First-principles data

Task: estimate the DFT (PBE) result for Al2ScGaO6 (Cm) (remark: doubtful: the cell and its end members may not have kept one structure).
Answer: energy of mixing ΔE_mix (reference states: AlGaO3 and AlScO3, both in space group C2/m) 42.92 meV atom⁻¹